First-principles data

When orthorhombic ordered Hg$_{0.25}$Cd$_{0.25}$Zn$_{0.5}$Se (space group Pmm2) is calculated with PET-OMat-S (machine-learned potential) (remark: without LO-TO splitting), the highest Γ-point phonon frequency is 204 1/cm.

When cubic Pb$_2$MnTeO$_6$ (space group Fm$\bar{3}$m) (on the lattice of Ba2MnTeO6) is calculated with DFT-PBEsol (remark: doubtful: the k-mesh, or the interpolation on it, may be too coarse; without LO-TO splitting), the highest Γ-point phonon frequency is 530 1/cm.